We ran HSE on a Zr substitutional on Hf adjacent to the N interstitial in monoclinic HfO2 (charge +2, spin 1/2, about C1 symmetry, nucleus: Hf with 7 O at 2.02 to 2.24 Å and 1 N at 2.59 Å, 2.59 Å from the atom with the most spin) and found that its net unpaired spin inside the atomic Voronoi polyhedron is 0.001 electrons and its d-projected spin magnetization within the atom's PAW sphere is -0.001 electrons.
We ran GGA-PBEsol on Co_6 on the (101) surface of α-cristobalite SiO2 bearing 4.9 Cl atoms per nm² (lowest form found, unreacted with the surface) (remark: the same calculation in r2SCAN+rVV10 missed its lab check; rests on an intact structure that is metastable against reacting with the surface) and found that its formation energy per metal atom (reference: bulk metal) is 2.43 eV and its mean adsorption energy per atom relative to free atoms (positive = exothermic) is 3.39 eV.